DFT results

r2SCAN+rVV10 predicts that the reaction Hf-O + NH3 → Hf-NH2 + H-O of one molecule with one Hf-O bond in non-crystalline Hf₂Si₂O₅N₂ (at one 1.96 Å bond picked for a low product, with the attacked Hf bonded to 6 O, and the leaving O to 2 Hf at an angle of 147° to the bond, in the product) (remark: a learned potential made the glass; other bonds change too; the attacked bond doesn't fully break) has a QTAIM charge of the attacked Hf center of 2.65 e, a q_Bader(leaving O) of -1.32 e, a Bader charge of the molecule-derived N of -1.47 e and a Bader charge of the transferred hydrogen of 0.64 e.
r2SCAN+rVV10 predicts that the etch step *OH + *OH → *O + H2O(g) (H2O forming from OH and a neighbouring OH; once the site has reacted with 2 HF) on clean monoclinic ZrO₂(001) surface (1.07 nm² cell) (remark: not checked against measurements; a better way to the gas may need less; the initial surface may have a lower form; the surface is metastable, as it has a lower form) has an overall reaction barrier, taken as the greatest climb from any state to a later one on the energy profile including desorption of 2.32 eV.
ωB97M-V/SMD//B3LYP-D4 predicts that the wet chemical oxidation of the Si-Si bond of SiH(SiH₃)₂-SiH₃ (Si cluster model) with aqueous H₂O₂ (6 further explicit waters, etchant at 1 mol/L, multistep oxidation) (remark: this method missed its lab check) has an electronic energy of the pre-reaction complex with respect to the separated reactants of -21.8 kJ/mol, a ΔE_elec of TS1 (Si–O formation, 2 H transfers) vs. separated reactants of 38.6 kJ/mol, an intermediate (bond intact) ΔEel vs. infinitely separated reactants of 35.1 kJ/mol, an electronic energy of the second transition state relative to the separated reactants, Si-O forms, Si-Si breaks, O-O breaks and H transfer of 71.4 kJ/mol and an electronic energy change from the isolated reactants to the product complex of -500.1 kJ/mol.
r2SCAN with semicore states predicts that an O atom (bonded to 4 In at 2.12 to 2.35 Å) in amorphous indium zinc oxide with an atomic In:Zn ratio of 5:1 (defect-free, quenched sample 7) (remark: such values missed their lab check; a learned potential made the glass) has a ¹⁷O quadrupolar coupling constant C_Q of 1.99 MHz.
r2SCAN+rVV10 predicts that the etch step (*NH)(*O)SiF2 + HF(g) → (*NH)SiF3 + *OH (HF breaking the Si-O back bond, with a neighbouring group of the surface as the proton's relay; once the site has reacted with 1 HF) on amorphous Si2N2O with 1.7 NH2, 3.4 OH and 3.4 NH per nm² (at the Si that starts bonded to F at 1.58, F at 1.60, O at 1.62 and N at 1.68 Å, whose 1.62 Å bond breaks, 1.18 nm² cell) (remark: one patch of a glass that a learned potential made; one site of one small amorphous model; the surface is metastable, as it has a lower form) has a highest occupied level of the slab relative to the vacuum level before reaction of -5.50 eV and a position of the slab's lowest empty level prior to reaction, with the vacuum level set to zero of -1.10 eV.
r²SCAN gives a Ga dangling bond (backed by two As and one O) with added F near the interface of Al2O3 on Ga-terminated GaAs(001) (0.5 Å into the GaAs from interface 2, the lower cation-terminated (001) face of GaAs against Al2O3) (remark: one site in one model; the site was built around H, so may be tight; a lower structure may be missing; not checked against measurements) an energy gained by binding F, relative to interstitial F 8.4 Å into GaAs, for EF at the GaAs valence-band edge of 2.43 eV, a dissociation energy to interstitial F 8.4 Å inside the GaAs, Fermi level at the middle of the GaAs band gap of 2.43 eV and an energy gained by moving F from an interstitial site 8.4 Å into GaAs to the bound site, EF at the conduction-band edge of GaAs of 2.07 eV.
HSE06 predicts that Ti-site Os (Os(Ti)) in tetragonal strontium titanate (charge 0, spin 1, about C1 symmetry, nucleus: Ti with 6 O at 1.89 to 2.02 Å, 3.94 Å from the atom with the most spin) (remark: not checked against measurements; some of the distortion may be the host's own) has a CQ(⁴⁷Ti) of 8.09 MHz and a η_EFG of 0.42.
transition-state theory on rev-vdW-DF2//r2SCAN+rVV10 predicts that the reaction SnH4(g) + H* → SnH3* + H2(g) (exchange with a surface group; the two bonds swap partners) at a surface Sn atom next to Ge on H-covered Ge(001)-2×1 (2.56 nm² cell) (remark: not checked against measurements) has a log10(rate/s⁻¹) per free site from the gas at 1 Torr, 300 °C of -5.0, a log10(rate/s⁻¹) per free site from the gas at 1 Torr, 400 °C of -3.8, a log10(rate/s⁻¹) per free site from the gas at 1 Torr, 500 °C of -2.9, a log10(k/s⁻¹) from the adsorbed state at 300 °C of 3.2 and a log10(k/s⁻¹) from the adsorbed state at 400 °C of 4.5.
DD-r2SCAN gives a La–Sn defect pair (La(Hf)–Sn(Hf)) in monoclinic hafnium oxide (P2₁/c, #14) (in its lowest form at each charge) (remark: the pair may not be bound; its two charges lie on unlike sites or axes; not checked against measurements) an ε(-1/-3) − Ev of 5.40 eV, a pressure dependence of the (-1/-3) level above EV, d(ET − EV)/dP of 63 meV/GPa and a shift per unit pressure of the (-1/-3) trap depth measured from the conduction band edge, EC − ET of -55 meV/GPa.
r²SCAN gives an O atom (bonded to 1 In and 3 Zn; 3.48 Å from the defect) at interstitial H (charge +1; as a hydroxyl; nearest metals Zn at 2.5 Å, In at 2.6 Å, Zn at 2.6 Å, Zn at 2.6 Å and In at 3.0 Å) in amorphous indium zinc oxide with an atomic In:Zn ratio of 1:2 (remark: such values missed their lab check; a learned potential made the glass; includes a lasting rearrangement of the glass) a ¹⁷O quadrupolar coupling constant C_Q of 2.86 MHz and a quadrupolar asymmetry of 0.85.
rev-vdW-DF2 predicts that the band of the bend of OH bonded to Ga (the higher in wavenumber of 2 such; one mode per cell) at the reacting site before the step O-H* + WF6 → O-WF5* + HF on amorphous InGaZnO₄ surface model (OH coverage = 6.9 nm⁻²) (1.2 nm² cell) (remark: not checked against measurements; one small patch, and a learned potential made the glass) has an IIR per cell (E ⊥ surface) of 12 km/mol.
r2SCAN+rVV10 gives the band of the bend of OH bonded to Si (mixed with the Si-O stretch of OH bonded to Si; the lower in wavenumber of 2 such; one mode per cell) at the reacting site before the step Hf-O-H* + AlMe3 → Hf-O-AlMe2* + CH4 (earlier: HfCl4 binds at O-H and loses Cl as HCl, then H2O replaces the grafted group's Cl with OH, releasing HCl (three times)) on α-cristobalite SiO₂(101) slab bearing 4.9 single silanols (≡Si-OH) per square nanometer of surface (1.6 nm² cell) (remark: not checked against measurements) an IIR per cell (E ⊥ surface) of 5.1 km/mol.
rev-vdW-DF2 gives the reaction SiH3N(CH3)2* → SiH2N(CH3)2* + H* on Si-terminated C54-TiSi2(111) precovered with 8.8 Br per nm² (1.36 nm² cell) (remark: this method missed its lab check on clean surfaces' barriers; the layer has a lower arrangement that the search missed; the surface itself rearranges; the search may have missed a lower arrangement of the layer; may include a further rebuilding of the surface; the layer is metastable) a saddle-point energy with respect to the gaseous reactant of 0.92 eV.
r2SCAN on HSE06 geometries predicts that a Cu–vacancy defect pair (Cu(Zn)–Va(O)) in zinc oxide (charge 0, spin 1/2, about Cs symmetry, nucleus: O with 1 Cu at 1.91 Å and 3 Zn at 2.00 Å, 1.91 Å from the atom with the most spin) (remark: this charge is never the stable one) has a ¹⁷O quadrupole coupling constant of -3.10 MHz and a N↑ − N↓ in the atom's Voronoi cell of 0.151 electrons.
r²SCAN predicts that Co substituting for Al at the coincidence interface of Al3Sc(111) with Ti(0001) (one solute atom per 0.87 nm², matched at 1:4 surface cells, rotated by 0°, Ti strained by -1.6% and -1.6%) (remark: not checked against measurements; an idealized interface, with no sites tried inside the Ti) has a segregation energy at the most stable site, relative to a substitutional site in bulk Al₃Sc (negative = favorable segregation) of 0.15 eV.
HSE06 on r2SCAN+rVV10 geometries gives zinc-blende-type GaN alloyed with Be and Sn at cation fractions of 12.5% and 12.5%, respectively (stress-free, one quasi-random Ga36Be6Sn6N48 cell) (remark: not checked against measurements) a total energy difference with respect to the wurtzite phase of -9.7 meV per formula unit.
TASK predicts that interstitial H near the interface of pseudomorphic In0.5Ga0.5P on GaAs(001) (0.4 Å into the GaAs from interface 1, bonded to 1 P at charge +1, bonded to 1 Ga at charge -1) (remark: one site in one model; its depth differs with its charge; the same calculation in HSE06 missed its lab check) has a spacing of the (q/q−1) and (q+1/q) charge transition levels, U_eff = ε(q/q−1) − ε(q+1/q), at q = 0 of -0.87 eV.
PBE0-D3(BJ)//ωB97X-D3(BJ) predicts that CuCl + CH₃CH₂OH → Cu(CH₃CH₂O) + HCl (gas-phase protonolysis) (remark: the same calculation in ωB97M-V missed its lab check on transition metals' reaction enthalpies) has a ΔH of reaction at 298 K of 124.8 kJ/mol.
r2SCAN ΔSCF on r2SCAN+rVV10 geometries predicts that a Cl atom (bonded to Si, and to Si of the surface) of intact adsorbed SiH2Cl2 on bare β-Si3N4(10-10) (coverage 0.76 per nm²) (remark: not checked against measurements; at best metastable, as a reacted form is lower) has a Cl 2p3/2 binding energy minus that of Cl bonded to Si in gaseous SiH₂Cl₂ of 0.36 eV, a ΔBE_initial(Cl 2p3/2) vs. Cl bonded to Si in SiH₂Cl₂(g) of 2.12 eV and a Cl 2p3/2 core-level shift minus its initial-state part, relative to Cl bonded to Si in gas-phase SiH₂Cl₂ of -1.76 eV.
r²SCAN gives an O atom (bonded to 1 In and 3 Zn; 2.81 Å from the defect) at an O vacancy with one H 3.9 Å away (charge -1; as H on metal; the missing O was bonded to 1 In and 3 Zn; the metals nearest to the vacant site are Zn at 1.5 Å, Zn at 1.7 Å, Zn at 1.8 Å, Zn at 2.6 Å and Zn at 2.9 Å) in amorphous indium zinc oxide with an atomic In:Zn ratio of 1:3 (remark: not checked against measurements; a learned potential made the glass; metals trap two of the electrons, and in HSE06 such forms are almost never as stable as charge +1; without the cell's charged background, about 0.2 eV higher per unit of positive charge; with the core hole its sign may differ) an initial-state ΔBE(O 1s) vs. the O mean in the defect-free film of 0.07 eV and an initial-state O 1s core-level binding energy shift relative to the same atom in the defect-free structure of -0.08 eV.
DD-PBE0 on HSE06 geometries predicts that a La–Ta defect pair (La(Zr)–Ta(Hf)) in HZO (Pc, #7) (polar orthorhombic phase, Hf and Zr in alternate (001) planes, charge -1, spin 1/2, about C1 symmetry, nucleus: La with 8 O at 2.25 to 2.93 Å, part of the defect, 3.74 Å from the atom with the most spin) (remark: hardly checked against measurements for such a metal; the isotropic part lacks core polarization) has an isotropic part of the ¹³⁹La hyperfine tensor of -0.32 MHz and a ¹³⁹La dipolar hyperfine term A_dip (A∥ = A_iso + 2A_dip) of 0.44 MHz.
r2SCAN+rVV10 gives a bilayer of GaSe-type GaInSe2 (Se-In-Ga-Se from the bottom) on SnSe2 midway between AbC AccA and AbC BaaB stacking (sites lettered from the bottom, anions in capitals, strained to a common lattice) (remark: not checked against measurements) an energy relative to AbC AccA stacking of 19.27 meV per unit cell, a vertical separation between the closest atomic planes of neighboring layers of 3.298 Å and a ΔV (top vacuum − bottom vacuum) of 303.0 mV.
r²SCAN gives AlSb (F-43m) at a substitutional Cd doping level of 5.4×10²⁰ cm⁻³ (Al-site dopant fraction x = 3.12%) (periodic array of neutral dopants, at the undoped r2SCAN+rVV10 lattice) (remark: the same calculation in HSE06 missed its lab check) a SOC-induced change in optical effective mass (undoped host, rigid bands, same hole concentration) of 23 %.
r²SCAN predicts that the rearranged defect originating from C_Al in orthorhombic Al₂Ti intermetallic (Cmmm, #65) (begun on the 2b Al site, with the a axis shorter than b) (remark: not checked against measurements; a host atom left its site as it relaxed) has a formation energy relative to the most stable C site in the extreme Al-rich limit, where a native defect has zero formation energy of 2.02 eV, a formation energy relative to the most stable C site in the extreme Ti-rich limit, where a native defect has zero formation energy of 1.25 eV and a ΔEf relative to the most stable C site (midpoint chemical potentials) of 1.63 eV.
RPBE//r2SCAN+rVV10 gives the reaction H(g) → H(surface) on GaN(101̄0) slab, initially bare, with H surface coverage of 12.2 atoms per square nanometre (0.99 nm² cell) (remark: not checked against measurements) a mean reaction energy between zero coverage and this coverage of -3.05 eV.
ωB97M-V/C-PCM//B3LYP-D4 predicts that the aqueous cleavage of the Si-O bond of SiF3-OSiH3 (a cluster model of SiO2) by water (helped by H3PO4) (3 further explicit waters, etchant at 1 mol/L, associative path) (remark: this method missed its lab check) has a ΔG of the product complex vs. separated reactants (25 °C) of 31.3 kJ/mol.
r2SCAN+rVV10//rev-vdW-DF2 gives the decomposition of NH₃* to NH₂* + H* over Ir(111) in the presence of coadsorbed cyclopentadienyl (Cp) at 1.9 nm⁻² (1.61 nm² cell) (remark: the same calculation in rev-vdW-DF2 missed its lab check on clean surfaces' barriers; the layer has a lower arrangement that the search missed; the clean surface's cell may differ in width) a transition-state energy relative to that on the clean surface, both referenced to the gas phase of 0.18 eV.
rev-vdW-DF2 predicts that CH₃O(ads) on Ti₅Si₃(0001), mixed Si–Ti termination (1.44 nm² cell) has a φ (coverage 6.9 nm⁻²) of 3.33 eV, a φ (coverage 8.3 nm⁻²) of 3.37 eV, a φ (coverage 9.0 nm⁻²) of 3.06 eV and a mean net charge per adsorbate from Bader analysis, coverage 9.0 per nm² of -0.62 e.
transition-state theory on r2SCAN+rVV10 predicts that one H2 molecule in non-crystalline GeSe (at one cell's bottleneck, centred 2.11 Å from the nearest atom of the undisturbed glass, closest contact H to Se 2.54 Å) (remark: not checked against measurements; a learned potential made the glass; uncertain by an order of magnitude or more; a real film may be far more permeable) has a decadic logarithm of the gas permeability coefficient in mol·m⁻¹·s⁻¹·Pa⁻¹ for that cell at infinite dilution and 25 °C of -25.7, a decadic logarithm of the gas permeability coefficient in mol·m⁻¹·s⁻¹·Pa⁻¹ for that cell at infinite dilution and 200 °C of -21.1 and a decadic logarithm of the gas permeability coefficient in mol·m⁻¹·s⁻¹·Pa⁻¹ for that cell at infinite dilution and 400 °C of -18.7.
r2SCAN with a full core hole predicts that an O atom (neighbours Ga at 1.85 Å (which has 4 O), Ga at 1.92 Å (4 O), Zn at 1.95 Å (3 O); 1.98 Å from the defect) at an O vacancy (charge +2; the missing O was bonded to 2 Ga and 1 Zn; nearest metals Ga at 2.3 Å, Zn at 2.3 Å, Ga at 2.4 Å, Ga at 3.1 Å and Ga at 3.4 Å) in amorphous gallium zinc oxide with an atomic Ga:Zn ratio of 2:1 (remark: such values missed their lab check; a learned potential made the glass) has a chemical shift of the O K absorption edge onset vs. the same atom with the defect absent of 0.29 eV and an O K-edge XAS centroid shift vs. the same atom in the defect-free structure of -0.18 eV.
B3LYP-D4/C-PCM predicts that the cleavage of the Al-O bond in Al(OH)₂(H₂O)-OSi(OH)₃ (a model cluster for Al silicate) by aqueous H₃PO₄ (3 further explicit waters, etchant at 1 mol/L, a path on which the metal first binds the new group) (remark: this method missed its lab check; the metal has fewer neighbors than in many solids, so may react far more easily than its film; the metal may hold too few waters; ωB97M-V's barriers on metals are below measured ones; forms with a further bridge, which can be much lower, were left out) has a Gibbs free energy rise ΔG (25 °C, between the two barrier-defining points of ωB97M-V) of 32.2 kJ/mol.
rev-vdW-DF2 gives Rh(acac)(cod) adsorbed on Rh(100) (acac: acetylacetonate, cod: 1,5-cyclooctadiene) (remark: this method missed its lab check on binding energies; some starts fell apart, so it may be short-lived) a free energy of adsorption with harmonic vibrational contributions at 200 °C and 10 Pa of -1.81 eV, a free energy of adsorption with harmonic vibrational contributions at 300 °C and 10 Pa of -1.48 eV and a free energy of adsorption with harmonic vibrational contributions at 400 °C and 10 Pa of -1.17 eV.